Within PBEsol, delafossite ScCuO2 [R-3m] (at 3 GPa) is found to have a change in volume of -2.025 %.
Within PBEsol, multilayer Ti₃C₂ MXene (pressurized to 2 GPa) is found to have a change in volume of -1.286 %.
rutile-type SiO₂ (pressurized to 6 GPa) was studied in PBE, where its change in volume equals -2.137 %.
Within r2SCAN, Sn₄ZnSe₅ [I4/mmm, #139] (pressurized to 1 GPa) is found to have a change in volume of -3.110 %.